PBEsol+DMFT predicts that the point defect Ni(Co) in Fe2Co (space group I4/mmm) (1 of 9 replaced) has a maximum PM-phase persistent d-shell moment of 2.175 μ_B and a largest equal-time local magnetic moment of any d shell of 2.553 μ_B.

DFT-PBEsol predicts that Li2BaAs2 (space group I4/mmm) has a bulk modulus of 42 GPa.